Formula, Symmetry, Theory, Result
V6Ga2H, P-4m2, r2SCAN, formation energy -0.3 eV atom⁻¹
F-43m CdSe(111)A on R-3m Bi2Te3(0001), -, r²SCAN+rVV10, ideal work of separation (W_sep) 0.348 J/m²; shortest interatomic distance across the interface 3.18 Å; interface dipole 0.423 eV